DFT results

1. gas-phase dissociative ionization e⁻ + SiMe3(StBu) → SiMe3 + StBu⁺ (rearranged) + 2 e⁻: PBE0-D3(BJ)//ωB97X-D3(BJ) (remark: not checked against measurements) thermochemical onset at 0 K 10.02 eV
2. amorphous Ga-Zn mixed oxide with a molar Ga-to-Zn ratio of 5:1, O atom (bonded to 3 Ga; 2.66 Å from the defect) at an O vacancy holding one H (charge -1; as H on metal; the missing O was bonded to 3 Ga; nearest metals Ga at 1.3 Å, Ga at 2.0 Å, Ga at 2.4 Å, Ga at 3.0 Å and Ga at 3.5 Å): r2SCAN (remark: not checked against measurements; a learned potential made the glass; metals trap two of the electrons, and in HSE06 such forms are almost never as stable as charge +1; without the cell's charged background, about 0.2 eV higher per unit of positive charge; with the core hole its sign may differ) initial-state chemical shift of the O 1s binding energy from its mean in the defect-free film -0.21 eV, initial-state chemical shift of the O 1s XPS binding energy from the same atom's defect-free value -0.18 eV
3. InGaZnO4 (amorphous, low density, 4.75 g/cm³), O atom (neighbours Ga at 1.90 Å (which has 4 O), Zn at 2.00 Å (4 O), In at 2.21 Å (5 O), In at 2.51 Å (5 O); 2.5 Å from the defect) at interstitial H (charge -1; as H on metal; nearest metals Ga at 1.6 Å, Ga at 2.0 Å, Ga at 2.8 Å, Zn at 3.3 Å and In at 3.4 Å): LAK ΔSCF on r2SCAN geometries (remark: not checked against measurements; a learned potential made the glass; usually not the lowest form at this charge; without the cell's charged background, about 0.2 eV higher per unit of positive charge) O 1s chemical shift in binding energy, referenced to the average of all O sites in the defect-free film -0.11 eV
4. organosilicate glass (SiCOH) with CH2 as a quarter of its bridges (modelled as Si32C16O48H32), reaction Si-O + HF → Si-F + H-O of one molecule with one Si-O bond, lowest found in a search over such bonds: PBE0-D3(BJ) on r2SCAN+rVV10 geometries (remark: barely checked against measurements; the glass is a bond-switching model; probably about 0.2 eV too low, to judge by coupled cluster on molecules) saddle-point energy (isolated molecule + pristine glass taken as zero) 0.53 eV
5. [YCl(H2O)7]²⁺(aq), CN 8 dodecahedron, mult. = 1: ωB97M-V/SMD//B3LYP-D4 with no outer waters Y–Cl Wiberg BO 0.62, lowest Y–O(H2O) WBI 0.29, max. WBI(Y–OH2) 0.33
6. a free-standing (001) film of 3 cation layers cut from tetragonal (P42/nmc) HfO2, indexed on a 3.6 × 3.6 × 5.2 Å cell, bare, held to its symmetry: r2SCAN+rVV10 (remark: not checked against measurements) bulk energy of the parent phase with respect to monoclinic P21/c bulk 127.8 meV per cation
7. pristine Ru(0001) compared to a-SiO2 with a surface OH density of 4.1 per nm², initial uptake of (1-ethyl-1,4-cyclohexadiene)(ethylbenzene)ruthenium after the inhibitor acetic acid (100 Pa; a layer with a one-molecule gap in each cell wherever it stays), p_precursor = 10 Pa: transition-state theory on rev-vdW-DF2//r2SCAN+rVV10 (no better than guessing on published processes) (remark: this method missed its lab check on sticking probabilities; first steps on ideal surfaces, not a film's selectivity; one patch of a glass that a learned potential made; the limits are for a further step that takes 1 s or no time; the reference surface relaxed to a lower form; the slab has a lower form; this approach missed its lab check on selectivity; uptake on Ru(0001) is rough; uptake on SiO2 is rough) lower estimate of log10 of the relative uptake rate, Ru(0001) vs. SiO2, at T = 150 °C -11.6, upper limit of log10(R_Ru(0001)/R_SiO2) for uptake at 150 °C -5.4
8. clean tungsten (110) surface, reaction Mo(MeCp)(CO)2(NO) → Mo(MeCp)(CO)(NO)* + CO* (Mo(MeCp)(CO)2(NO) = dicarbonyl(methylcyclopentadienyl)(nitrosyl)molybdenum) at a full inhibitor layer of (dimethylamino)trimethylsilane (bound by SiMe3(NMe2) → SiC5H14N* + ½ H2; 2.0 per nm²), 1.48 nm² slab cell, gas phase at 10 Pa: transition-state theory on r2SCAN+rVV10 (remark: not checked against measurements; from a constrained structure, not a true saddle; the inhibitors move aside, over an unknown barrier; the top may be a constrained point on the way into the layer; with estimated vibrations) Arrhenius Ea of the reaction from the adsorbed state at 250 °C 0.53 eV, log10 of the attempt frequency for reaction from the adsorbed state in s⁻¹ at 250 °C 12.1, log10[k(250 °C)/s⁻¹] for the adsorbed precursor state reacting 6.9, log10 of the reaction probability at 250 °C -6.4